K2Ag2GeSe4 (Fddd), (001) surface, 10.7 Å film | LDA | calculated E_g: 1.39 eV; vs observed: bulk K2Ag2GeSe4 (orthorhombic): band gap = 2.0 eV
CoLa2Ba (R-3m, No. 166) | r²SCAN | atomic volume: 37.6 Å3/atom
ordered CdSe0.25Te0.75 (Pc, No. 7), neutral cadmium vacancy (VCd) (site 1 of 4), 32-atom cell | DD-r²SCANH | calculated largest spacing between adjacent energy levels near the Fermi level: 1.391 eV | max. atomic spin moment m_s: 0.194 μ_B
(11-20) YLaSeS surface (R3m, No. 160), 4.0 Å film | r²SCAN | density of electronic states g(E) within roughly 0.2 eV on either side of the Fermi level: 0.906 states/eV per atom
TaMo2VS8 (P-6m2, No. 187), neutral sulfur vacancy (Vac_S) (site 4 of 4), 36-atom cell | PBEsol+DMFT | largest long-lived d-shell local moment in the paramagnetic state: 0.763 μ_B | maximum equal-time d-shell moment: 1.914 μ_B
Os6TiTa2Mg3 (Cmmm, No. 65) | r²SCAN | atomic volume: 15.2 Å3/atom
HfZr3Nb, (010) film, about 14 Å thick (on the ordered crystal's own axes), with Sc for the outermost Zr | PBEsol | vacuum work function: 3.64 eV
CrTa5 (Cmmm, No. 65), neutral tantalum vacancy (VTa) (site 1 of 3), 24-atom cell, Ta-rich | r²SCAN+rVV10 | formation enthalpy: 4.21 eV
ordered Zr0.6Ti0.4N (C2/m, No. 12) | r²SCAN | density of electronic states g(E) within roughly 0.4 eV on either side of the Fermi level: 0.373 states/eV per atom
Ru2NiAl3 (P4/mmm), (110) surface, 4.2 Å film | r²SCAN | calculated E_g: 0.00 eV
Pt6Y2Si (C2/m, No. 12) | r²SCAN | atomic volume: 17.7 Å3/atom
(010) Sr6SeTe5 surface (C2/m, No. 12), 6.9 Å film | r²SCAN | conduction band minimum below the vacuum level: 2.59 eV
Sc3Ir2Sn (P4/mmm), (110) surface, 8.8 Å film | PBEsol | surface energy per unit area: 1.50 J m⁻²
ordered Sn0.375Ge0.625 (Fmm2, No. 42), antimony incorporated on the germanium sublattice (SbGe) (site 2 of 3), 1 in 20 | PET-OMat-S (machine-learned potential) | substitution energy: 0.19 eV
Mo2SeTe3 (Pm), sheet, 2 layers | r²SCAN+D3(BJ) | density of electronic states g(E) within roughly 0.2 eV on either side of the Fermi level: 0.218 states/eV per atom
NiCu3Zn2Se8 (Imm2, No. 44) | TM (remark: doubtful: it includes the strain energy of another functional's geometry) | Zn5NiSe8–Cu5NiSe8 mixing energy (F-43m endmembers as reference): 7.857 meV per atom
Cd2Hg2Se3Te (R3m), Sb substituting for Te, 1 in 4 | r²SCAN | lattice parameter a: 4.413 Å | unit-cell edge length c: 43.69 Å | average distance from the dopant site to its 4 nearest neighbors: 2.749 Å | relative variation of the volume per atom: -0.327 %
Mg3AgCu2 (P4/mmm) | PBEsol | density of electronic states g(E) within roughly 0.4 eV on either side of the Fermi level: 0.300 states/eV per atom
MnTe2 (P-3m1, No. 164), nanosheet, 3 layers | HSE06 | net magnetization: 1.02 μB/atom
(11-20) PdIr2Fe surface (R-3m, No. 166), 4.0 Å film | HSE06 | density of electronic states g(E) within roughly 0.2 eV on either side of the Fermi level: 0.506 states/eV per atom | spin polarization around the Fermi energy: 12.49 % | max. atomic spin moment m_s: 3.482 μ_B
Zn3Au2Cu16Pt3 (C2, No. 5), far pair | rev-vdW-DF2 (remark: doubtful: it includes the strain energy of another functional's geometry) | energy change ΔE on forming the pair from isolated defects: -0.038 eV
L12 Co3V, gold incorporated on the cobalt sublattice (Au_Co), 1 in 24 | r²SCAN | lattice parameter a: 3.502 Å | average distance from the dopant site to its 12 nearest neighbors: 2.553 Å | relative variation of the volume per atom: 2.285 %
Ag2Pd (I4/mmm, No. 139) | HSE06 | calculated E_g: 0.00 eV
ordered In1.5Ga10.5Te5BrS6 (P31m, No. 157), middle pair | MS-PBEl (remark: doubtful: it includes the strain energy of another functional's geometry) | energy change ΔE on forming the pair from isolated defects: -0.022 eV